{"formula": "strontium tungstate", "sg": "P4/nbm", "xc": "TASK", "calculated energy band gap [eV]": 4.84}
{"formula": "ThZr2Fe9", "sg": "R-3m", "xc": "r2SCAN", "calculated energy band gap [eV]": 0.00}
{"formula": "diopside (CaMgSi2O6)", "sg": "C2/c", "xc": "DD-RSH-CAM", "calculated energy band gap [eV]": 9.24}
{"formula": "orthorhombic CaMoO₃", "xc": "HSE06", "calculated energy band gap [eV]": 1.32}